Nb5MnRh4 (P4/mmm) was studied in HISS, where its mean atomic volume equals 15 Å³ per atom.
Within r²SCAN, BaTi2AlO6 (Cm) is found to have a formation energy of -3.1 eV/atom.
CdTiO3 (Pmc21) was studied in MACE-MPA-0 (machine-learned potential), where its total energy with respect to the Pna21 structure equals 1.51 meV/atom.
Xe (Fm-3m) (R-3m symmetry prior to optimization) was studied in r2SCAN+D4+SOC, where its energy relative to fcc equals 0.00 meV/atom.
Ti2AuAg (Pmma) was studied in GGA-PBEsol, where its mean atomic volume equals 16 Å³ per atom.
Within MACE-MPA-0 (machine-learned potential), BaMn2PBi (I4mm) (remark: not the ground state) is found to have a mean atomic volume of 23 Å³ per atom.
La4CoBiSb (Amm2) (uniaxial strain ∥ [100]: +3%, transverse dimensions constant) was studied in GGA-PBEsol, where its D(E) averaged from about 0.2 eV below to about 0.2 eV above E_F equals 0.761 states/eV per atom, its energy difference ΔE with respect to the unstrained lattice equals 8.717 meV/atom and its uniaxial tensile stress (negative in compression) equals 3.063 GPa.
Within SevenNet-0 (machine-learned potential), Lu3BiO6 (R-3) is found to have a lowest ω_opt(Γ) (< 0 if imaginary) of 31.49 1/cm.
Within vdW-DF3-opt2, CaAuGa6 (P4/mmm) (at 20 GPa) is found to have a D(E) averaged from about 0.2 eV below to about 0.2 eV above E_F of 0.152 states/eV per atom.
Within HSE, Eu2MgH6 (P-3m1) is found to have a largest local magnetic moment (spin contribution) of 6.811 Bohr magnetons.
Ba2Pb2Sb2O (I4/mmm) was studied in SevenNet-l3i5 (machine-learned potential), where its VRH shear modulus G equals 12.47 GPa, its Young's modulus (Voigt–Reuss–Hill average) equals 33.67 GPa, its C11 equals 63.65 GPa, its C12 equals 38.97 GPa, its C13 equals 22.14 GPa and its C33 equals 51.08 GPa.
Within GGA-PBEsol, Pt3Co3Al2 (Pmmm) is found to have a longitudinal sound speed in the polycrystalline material of 5.085 km/s, a S-wave velocity of the polycrystalline material of 2.597 km/s and a Debye temperature from elastic constants of 369.1 K.
Zr2CoPtCu2Sn2 (P-4m2) was studied in HSE, where its D(E) averaged from about 0.2 eV below to about 0.2 eV above E_F equals 0.223 states/eV per atom, its VRH shear modulus G equals 45.84 GPa, its Young's modulus (Voigt–Reuss–Hill average) equals 125.2 GPa, its C11 equals 237.1 GPa, its C12 equals 87.80 GPa and its C13 equals 140.7 GPa.
Within LDA+U, TiBi2FeO6 (R-3) (biaxially strained by +3% in the (0001) plane, cell otherwise fixed) is found to have a largest local magnetic moment (spin contribution) of 3.602 Bohr magnetons.
Rh6Al5Ga3 (Pm) was studied in r²SCAN, where its D(E) averaged from about 0.4 eV below to about 0.4 eV above E_F equals 0.407 states/eV per atom.
Within optB88-vdW, Zr2PtS6 (C2/m) (pressure: 6 GPa) is found to have a calculated energy band gap of 0.6 eV.
Within PBEsol+SOC, Zr2MnZn (P4/mmm) (at 7.5 GPa) is found to have a D(E) averaged from about 0.2 eV below to about 0.2 eV above E_F of 0.732 states/eV per atom.
Within r²SCAN, Pb3CdTe4 (P-43m) is found to have a calculated lowest direct band-gap energy E_dir of 1.075 eV.
Within WC, Sr3Ga2Cu2O5Se2 (I4/mmm) is found to have a calculated energy band gap of 0.0 eV.
Within GGA-PBEsol, Sr4Ga6O12S (I-43m) (+2.25% biaxial strain in the (001) plane) is found to have an energy difference ΔE with respect to the unstrained lattice of 3.851 meV/atom and a mean in-plane stress σ_∥ (positive = tensile) of 1.558 GPa.
SrCaPt6In4 (P6/mmm) was studied in PBEsol+SOC (remark: doubtful: it includes the strain energy of another functional's geometry), where its formation energy equals -0.6 eV/atom.
Within HSE, Cd3SnSi2O8 (C2/m) (remark: doubtful: two programs disagree under PBEsol) is found to have a unit cell dimension a of 11.96 Å.
Within r²SCAN, Co2Ni2AgAl5 (P2/m) is found to have a D(E) averaged from about 0.2 eV below to about 0.2 eV above E_F of 0.467 states/eV per atom.
Within WC, Ca2PtNi3 (R-3m) is found to have a mean atomic volume of 16 Å³ per atom.